First-principles data

[r2SCAN meta-GGA] ScRuAl3 [Pm-3m]: average Bader volume of Sc = 11.1 Å^3, average Bader volume of Ru = 34.1 Å^3, average Bader volume of Al = 11.8 Å^3
[HSE06 hybrid DFT] Li2CaPbCl6 [R3]: calculated band gap Eg = 5.15 eV
[r2SCAN+rVV10] La3Sb2Te [P-3m1]: bulk modulus B = 58 GPa
[r2SCAN meta-GGA] Y3Pd2 [R-3]: interband imaginary permittivity ε″ at 3 eV = 6.9, interband imaginary permittivity ε″ at 5 eV = 6.2
[HSE06 hybrid DFT] Li4PbCrO6 [C2]: calculated band gap Eg = 2.70 eV
[r2SCAN meta-GGA] CaRuRhP2 [I-4m2]: bulk modulus B = 124 GPa
[r2SCAN+rVV10] Rb2(O2)Br [C2/m]: calculated Eg (direct) = 1.00 eV
[r2SCAN+rVV10 shifted to the HSE06 gap] BaLaAgTe3 [Cmcm]: calculated absorption onset relative to the band gap = 0.52 eV, direct optical absorption onset E_onset at 10 μm⁻¹ = 2.93 eV, α_dir(589 nm) = 1.1 per μm, ideal solar cell efficiency η (thickness L = 0.5 μm, direct absorption) = 15.4 %
[r2SCAN+rVV10 shifted to the HSE06 gap] C10H32CuN2O14P4 [P-1]: 589 nm refractive index along an indicatrix axis inclined at 56° to a = 1.55, 589 nm refractive index along an indicatrix axis inclined at 36° to a = 1.55, refractive index at 589 nm at 33° to the c axis = 1.58
[HSE06 hybrid DFT] TiMnCoSn [F-43m]: calculated band gap Eg = 0.00 eV
[r2SCAN meta-GGA] GdGaF6 [R-3]: onset of opposite-spin states below the top of the valence band = 0.48 eV, absolute difference between majority- and minority-spin CBM energies = 0.78 eV
[r2SCAN meta-GGA] Cs(BF4)2 [C2/m]: shortest B–F bond length = 1.37 angstrom, shortest Cs–F bond length = 3.09 angstrom
[r2SCAN+rVV10 shifted to the HSE06 gap] C20H10ClFN2O [P-1]: 589 nm refractive index along an indicatrix axis inclined at 35° to a = 1.72, refractive index at 589 nm at 50° to the c axis = 2.45, refractive index at 589 nm at 48° to the c axis = 2.83
[r2SCAN meta-GGA] ZrRhGa4 [Cmcm]: interband ε2 averaged over 800–2500 nm = 36
[r2SCAN meta-GGA] Zr3Ir2AuAl3 [P-62m]: real part of the dielectric constant at a wavelength of 633 nm = 3.1, imaginary dielectric function ε2(633 nm) = 27
[r2SCAN meta-GGA] Ti3GeO8 [C222]: average Bader volume of Ti = 6.9 Å^3, average Bader volume of Ge = 6.2 Å^3, average Bader volume of O = 13.4 Å^3
[r2SCAN+U+rVV10] HgNpVI6 [P312]: electron effective mass for density of states calculations = 14 m_e, conduction-band effective DOS at 300 K = 1.3e+21 per cm³, CB1–CB2 separation within the CBM spin channel = 0.00 eV, energy distance to the bottom of the conduction band of opposite spin = 0.87 eV, effective mass of holes = 0.73 m_e, density-of-states mass md* for holes = 0.48 m_e
[r2SCAN meta-GGA] AgMn4S8 [F-43m]: 4d-projected local density of states at the Fermi level per eV per silver atom = 0.067, 3d-projected local density of states at the Fermi level per eV per manganese atom = 0.37, 3p-projected local density of states at the Fermi level per eV per sulfur atom = 0.31
[r2SCAN meta-GGA] NbNi2Rh6 [C2/m]: mean Bader effective charge QB of Nb = 1.46 e, mean Bader effective charge QB of Ni = 0.05 e, mean Bader effective charge QB of Rh = -0.26 e
[r2SCAN+rVV10 shifted to the HSE06 gap] Cs2CdNp2Se6 [C2/m]: long-wavelength index of refraction = 2.31, electronic dielectric constant = 5.35, refractive index n (λ = 589 nm) = 2.52, long-wavelength Δn = 0.244, birefringence at 589 nm = 0.401, direct optical absorption onset E_onset at 1 μm⁻¹ = 2.47 eV
[r2SCAN shifted to the HSE06 gap] Sm2SiO4Se [Pbcm] (remark: 4f levels left out): direct optical absorption onset E_onset at 1 μm⁻¹ = 3.76 eV, calculated absorption onset relative to the band gap = 0.10 eV, direct optical absorption onset E_onset at 10 μm⁻¹ = 3.91 eV, α_dir(589 nm) = 0.00 per μm, ideal solar cell efficiency η (thickness L = 0.5 μm, direct absorption) = 0.4 %
[r2SCAN meta-GGA] CaZn2Sn2 [P21/m]: unscreened free-electron (Drude) plasma energy = 4.14 eV, minimum unscreened ħω_p over polarizations = 1.46 eV, lowest plasmon frequency = 12.53 eV, percentage of solar radiation absorbed by an opaque slab = 41 %, luminous transmittance of a 10 nm thick film = 15 %, width of the hyperbolic region = 0.62 eV
[r2SCAN meta-GGA] α-ThSi2-type LaGe2 [I41/amd]: bulk modulus B = 70 GPa
[r2SCAN+rVV10] C16H20INO2 [P-1]: shortest H–O bond length = 0.97 angstrom, shortest C–H bond length = 1.08 angstrom, shortest C–N bond length = 1.35 angstrom, shortest C–O bond length = 1.35 angstrom, closest C–C contact distance = 1.36 angstrom, shortest H–I bond length = 2.70 angstrom
[r2SCAN+rVV10 shifted to the HSE06 gap] Cs2S [P63/mmc]: refractive index for 589 nm light polarised normal to the c axis = 2.14, index of refraction along c at a wavelength of 589 nm = 2.05
[r2SCAN meta-GGA] CoIrSb2 [P-3m1]: density of states at the Fermi energy including spin-orbit interaction = 0.51 per eV per atom
[r2SCAN meta-GGA] K2Cd(SeO4)2·2H2O [P-1]: Se 4p electron count per atom (filled states) = 1.4, occupied Se 4p band center relative to the valence band maximum = -4.94 eV, O 2p electron count per atom (filled states) = 5.0, occupied O 2p band center relative to the valence band maximum = -2.25 eV
[r2SCAN meta-GGA] Ba2ZnSi3 [Fmmm]: volume per atom = 25.8 Å3/atom
[r2SCAN+U] ZnV4(PO4)6 [P-1]: total magnetic moment per atom = 0.00 μB per atom
[r2SCAN+rVV10] K3AgU3S8 [R-3m]: heat of formation = -1.56 eV per atom
[r2SCAN meta-GGA] YMgCuAu [F-43m]: reflectance dip wavelength = 480 nm, reflectance at the dip minimum = 25 %
[r2SCAN meta-GGA] Bi6MgO4(AsO4)4 [P-1]: B/G = 1.72, longitudinal acoustic velocity = 3.76 km/s, transverse sound velocity = 2.15 km/s, average speed of sound = 2.39 km/s, Debye temp. = 293 K, κ_min = 0.76 W/m·K